Crystal & Symmetry & Theory & Remark & Result \\
\hline
hexagonal strontium rhodium antimonide (SrRh$_6$Sb$_4$) & P$\bar{6}$m2 & the RPA on formation and cohesion (on PBEsol's orbitals) & - & RPA formation energy -0.59 eV/atom; cohesive energy in the random-phase approximation 4.66 eV/atom \\
B82 InNi$_2$ & - & the RPA on formation and cohesion (on PBEsol's orbitals) & from fcc In & RPA formation energy -0.03 eV/atom \\
tetragonal Be$_2$BPN$_4$ & I$\bar{4}$ & the RPA on formation and cohesion (on PBE's orbitals) & - & RPA formation energy -1.11 eV/atom; cohesive energy in the random-phase approximation 5.43 eV/atom \\
trigonal lithium cobalt nickel silicide (Li$_5$CoNi$_2$Si$_4$) & P$\bar{3}$m1 & the RPA on formation and cohesion (on PBEsol's orbitals) & from ferromagnetic hcp Co & RPA formation energy -0.35 eV/atom \\
half-Heusler BiNiMg & F$\bar{4}$3m & the RPA on formation and cohesion (on PBEsol's orbitals) & - & RPA formation energy -0.25 eV/atom \\
orthorhombic lithium copper germanide (LiCuGe) & Cmcm & the RPA on formation and cohesion (on PBEsol's orbitals) & - & RPA formation energy -0.22 eV/atom; cohesive energy in the random-phase approximation 3.00 eV/atom \\
monoclinic niobium phosphide (Nb$_2$P$_5$) & P2$_1$/m & the RPA on formation and cohesion (on PBEsol's orbitals) & - & RPA formation energy -0.63 eV/atom \\
cubic Zr-Pd-Sn compound ZrPdSn & F$\bar{4}$3m & the RPA on formation and cohesion (on PBEsol's orbitals) & from hcp Zr and white Sn & RPA formation energy -0.90 eV/atom \\